HSE06 run on Zr6CN2(10-10) surface (P-31m), 4.9-Å-thick slab (remark: doubtful: it includes the strain energy of another functional's geometry) finished: surface formation energy = 2.00 J/m²
HSE06 run on Al4CuAg2Ir(11-20) surface (P3m1), 4.2-Å-thick slab finished: D(E) averaged from about 0.2 eV below to about 0.2 eV above E_F = 0.409 states/eV per atom
LDA run on D019 Ir3W(10-10) surface, 19.0-Å-thick slab finished: WF = 5.10 eV
OFR2 run on Pt3ZrCa2Ge4 (P-4m2), neutral v_Pt center (5-fold site), supercell size: 30 atoms, reference: pure elements (remark: doubtful: it includes the strain energy of another functional's geometry) finished: ΔE_f = 1.95 eV